Formula  Symmetry  Case  Method  Work function [eV]
Nb2WSi2(201)  P4/mbm  -  DFT-r2SCAN  4.61
SrMgIn2  Pnma  (010) surface  r2SCAN+rVV10  3.67
Pd13Te2(20-1)  C2/m  -  DFT-r2SCAN  4.74
SrNbO3(100)  Pnma  -  DFT-r2SCAN  2.77
MoOs3(10-10)  P6_3/mmc  -  DFT-r2SCAN  4.97
ZrInAl  I41/amd  (118) surface  r2SCAN+rVV10  4.25
Nb3Co(211)  Pm-3n  -  DFT-r2SCAN  3.88
Hf4NbN5(310)  I4/m  -  DFT-r2SCAN  2.23
Ba3O2Br(110)  P2_1/m  -  DFT-r2SCAN  2.05
VMo2O6(110)  P4_2/mnm  -  DFT-r2SCAN  5.14
La2GdSi2  P4/mbm  (111) surface  DFT-r2SCAN  3.47
UMn  Fd-3m  (331) surface  DFT-r2SCAN  3.96
HfMnSi(112)  Pnma  -  DFT-r2SCAN  4.22
B2 TbBi(211)  -  -  r2SCAN+rVV10  3.57
Y5Si3H(11-22)  P6_3/mcm  -  DFT-r2SCAN  3.28
Pd5B(100)  P2_1/c  -  DFT-r2SCAN  4.76
Ag5Al3(31-1)  C2/m  -  DFT-r2SCAN  4.54
Sr4Zn(105)  I4/mmm  -  DFT-r2SCAN  2.71
Cs6HgO2(10-10)  P-31m  -  r2SCAN+rVV10  1.82
YCu2Ge2  I4/mmm  (116) surface  DFT-r2SCAN  4.03
Ge2Te3  P-31m  (0001) surface  r2SCAN+rVV10  5.07
TiNiSb(100)  F-43m  -  DFT-r2SCAN  4.02
Nb3Mo(211)  Fm-3m  -  DFT-r2SCAN  3.80
Y2AgTe(10-11)  R-3m  -  DFT-r2SCAN  3.16